Calculated properties

NaCaLuZn3O6 (P2_12_12_1), temperature: 300 / Boltzmann equation in PET-MAD, on a structure that the potential relaxed and DFT didn't / share of the lattice thermal conductivity that is tunnelling between modes at 300 K by the Boltzmann equation in a learned potential: 38.22 % / share of the heat-carrying phonons' scattering that is by four-phonon collisions at 300 K by the Boltzmann equation in a learned potential: 11.7 % / free path beyond which half of the heat is carried at 300 K by the Boltzmann equation in a learned potential: 13.5 nm / lattice thermal conductivity along a at 300 K by the Boltzmann equation in a learned potential: 1.73 W/(m K) / lattice thermal conductivity along b at 300 K by the Boltzmann equation in a learned potential: 1.90 W/(m K) / lattice thermal conductivity along c at 300 K by the Boltzmann equation in a learned potential: 1.57 W/(m K)
Cs3GaOS2 (P2_1/c), temperature: 300 / Boltzmann equation in PET-MAD, on a structure that the potential relaxed and DFT didn't / share of the lattice thermal conductivity that is tunnelling between modes at 300 K by the Boltzmann equation in a learned potential: 33.46 % / share of the heat-carrying phonons' scattering that is by four-phonon collisions at 300 K by the Boltzmann equation in a learned potential: 12.1 % / free path beyond which half of the heat is carried at 300 K by the Boltzmann equation in a learned potential: 12.4 nm / lattice thermal conductivity along a at 300 K by the Boltzmann equation in a learned potential: 0.43 W/(m K) / lattice thermal conductivity along b at 300 K by the Boltzmann equation in a learned potential: 0.38 W/(m K) / lattice thermal conductivity along c at 300 K by the Boltzmann equation in a learned potential: 0.43 W/(m K)
Cu2MgO4 (I4_1/a), temperature: 300 / Boltzmann equation in PET-MAD, on a structure that the potential relaxed and DFT didn't / share of the lattice thermal conductivity that is tunnelling between modes at 300 K by the Boltzmann equation in a learned potential: 10.09 % / share of the heat-carrying phonons' scattering that is by four-phonon collisions at 300 K by the Boltzmann equation in a learned potential: 14.5 % / free path beyond which half of the heat is carried at 300 K by the Boltzmann equation in a learned potential: 15.0 nm / lattice thermal conductivity along a at 300 K by the Boltzmann equation in a learned potential: 5.36 W/(m K) / lattice thermal conductivity along b at 300 K by the Boltzmann equation in a learned potential: 5.36 W/(m K) / lattice thermal conductivity along c at 300 K by the Boltzmann equation in a learned potential: 4.37 W/(m K)
ordered Ga0.2Al0.8N (R3m), temperature: 300, grain: 20 / Boltzmann equation in PET-MAD, on a structure that the potential relaxed and DFT didn't / share of the lattice thermal conductivity that is tunnelling between modes at 300 K by the Boltzmann equation in a learned potential: 0.00 % / share of the heat-carrying phonons' scattering that is by four-phonon collisions at 300 K by the Boltzmann equation in a learned potential: 2.0 % / free path beyond which half of the heat is carried at 300 K by the Boltzmann equation in a learned potential: 138.8 nm / lattice thermal conductivity along a at 300 K by the Boltzmann equation in a learned potential: 166.86 W/(m K) / lattice thermal conductivity along b at 300 K by the Boltzmann equation in a learned potential: 166.86 W/(m K) / lattice thermal conductivity along c at 300 K by the Boltzmann equation in a learned potential: 64.85 W/(m K)
Ge2VO6 (P4_2/mnm), temperature: 300 / Boltzmann equation in PET-OMat, on a structure that the potential relaxed and DFT didn't / share of the lattice thermal conductivity that is tunnelling between modes at 300 K by the Boltzmann equation in a learned potential: 3.33 % / share of the heat-carrying phonons' scattering that is by four-phonon collisions at 300 K by the Boltzmann equation in a learned potential: 3.6 % / free path beyond which half of the heat is carried at 300 K by the Boltzmann equation in a learned potential: 46.0 nm / lattice thermal conductivity along a at 300 K by the Boltzmann equation in a learned potential: 19.98 W/(m K) / lattice thermal conductivity along b at 300 K by the Boltzmann equation in a learned potential: 19.98 W/(m K) / lattice thermal conductivity along c at 300 K by the Boltzmann equation in a learned potential: 24.35 W/(m K)
CaAs2O6 (P6_3/mcm), temperature: 300 / Boltzmann equation in PET-MAD, on a structure that the potential relaxed and DFT didn't / share of the lattice thermal conductivity that is tunnelling between modes at 300 K by the Boltzmann equation in a learned potential: 2.03 % / share of the heat-carrying phonons' scattering that is by four-phonon collisions at 300 K by the Boltzmann equation in a learned potential: 2.9 % / free path beyond which half of the heat is carried at 300 K by the Boltzmann equation in a learned potential: 52.0 nm / lattice thermal conductivity along a at 300 K by the Boltzmann equation in a learned potential: 24.36 W/(m K) / lattice thermal conductivity along b at 300 K by the Boltzmann equation in a learned potential: 24.36 W/(m K) / lattice thermal conductivity along c at 300 K by the Boltzmann equation in a learned potential: 8.95 W/(m K)
TiPdGe (F-43m), temperature: 300 / Boltzmann equation in PET-MAD, on a structure that the potential relaxed and DFT didn't / share of the lattice thermal conductivity that is tunnelling between modes at 300 K by the Boltzmann equation in a learned potential: 1.00 % / share of the heat-carrying phonons' scattering that is by four-phonon collisions at 300 K by the Boltzmann equation in a learned potential: 4.0 % / free path beyond which half of the heat is carried at 300 K by the Boltzmann equation in a learned potential: 90.3 nm / lattice thermal conductivity along a at 300 K by the Boltzmann equation in a learned potential: 21.70 W/(m K) / lattice thermal conductivity along b at 300 K by the Boltzmann equation in a learned potential: 21.70 W/(m K) / lattice thermal conductivity along c at 300 K by the Boltzmann equation in a learned potential: 21.70 W/(m K)
Cu2MgSnTe4 (I-4), temperature: 300 / Boltzmann equation in PET-MAD, on a structure that the potential relaxed and DFT didn't / share of the lattice thermal conductivity that is tunnelling between modes at 300 K by the Boltzmann equation in a learned potential: 0.77 % / share of the heat-carrying phonons' scattering that is by four-phonon collisions at 300 K by the Boltzmann equation in a learned potential: 17.2 % / free path beyond which half of the heat is carried at 300 K by the Boltzmann equation in a learned potential: 162.3 nm / lattice thermal conductivity along a at 300 K by the Boltzmann equation in a learned potential: 7.76 W/(m K) / lattice thermal conductivity along b at 300 K by the Boltzmann equation in a learned potential: 7.76 W/(m K) / lattice thermal conductivity along c at 300 K by the Boltzmann equation in a learned potential: 7.35 W/(m K)